Formula; Space group; System; Method; Remark; Result; measured
intermetallic Rh36PtSn23; R3, rhombohedral; -; r²SCAN; -; incompressibility 162 GPa; -
hcp Ag; P63/mmc; (10-10) surface; r²SCAN; -; vacuum work function 4.4 eV; Ag (phase not stated): work function = 4.3 eV (in vacuum)
iron monoboride(111); Cmcm, orthorhombic; -; r²SCAN; on (111), next to B and Fe; E_ads(dissociated H2O, adjacent fragments, r2SCAN) -0.85 eV; -
palladium telluride (PdTe4); Pmna, orthorhombic; -; rev-vdW-DF2; -; "mass density 7.29 g/cm3; E_hull (compound itself excluded from the hull) 63 meV per atom; density of states at the Fermi level 0.43 per eV per atom"; -
Hf2GeN; P6_3/mmc, hexagonal; compare: mixture; PBEsol against the same mixture relaxed again; -; ΔE vs. competing-phase mixture (PBEsol) 77 meV per atom; -
palladium copper silicide (Pd4Cu3Si); I4/mmm, tetragonal; -; r²SCAN; -; "shear modulus G 48 GPa; modulus of elasticity in tension 133 GPa"; -
Nb2Se2S; P21/m; -; r2SCAN+rVV10; -; formation energy -1.1 eV per atom; -
neodymium tantalate; C2/c, monoclinic; -; r2SCAN+rVV10; -; formation energy -3.5 eV per atom; -
diamond-cubic Ge; Fd-3m; (211) surface; LDA; -; surface energy σ 1.2 J/m^2; Ge (Fd-3m): surface energy = 1.06 J/m² ({111} implied)
indium aluminum antimonide (In3AlSb4); P-43m, cubic; (310) surface; r2SCAN+rVV10; -; surface energy σ 0.7 J/m^2; -
Sc2PCl2; P-3m1, trigonal; -; r2SCAN+rVV10; -; incompressibility 39 GPa; -
actinium tin selenide (AcSnSe3); P2_1/c, monoclinic; -; r2SCAN+rVV10; -; "mass density 6.43 g/cm3; E_hull (compound itself excluded from the hull) 110 meV per atom; energy of cohesion 4.40 eV per atom"; -
M'-YTaO4; P2/c; Sr on Y's site; the study of a defect (r2SCAN, along one configuration coordinate); -; "defect luminescence FWHM at 300 K 0.74 eV; HR factor of the defect 21.6"; -
CuIn2AsTe2; I-4m2, tetragonal; -; HSE06 with spin-orbit coupling where it matters, at 300 K; -; valence-band DOS effective mass md* from HSE06 0.36 m0; -
barium zirconium oxide (Ba3ZrO5); I4/mcm, tetragonal; -; r2SCAN+rVV10; -; "shear modulus G 35 GPa; modulus of elasticity in tension 90 GPa"; -
nickel boride (Ni5B2); C2/c, monoclinic; C interstitial (C_i); r²SCAN; -; "single-atom carbon binding energy in the host -1.16 eV; effective volume of one added carbon atom 6.4 Å3; change in total magnetic moment of the cell on adding one C atom 0.00 μB"; -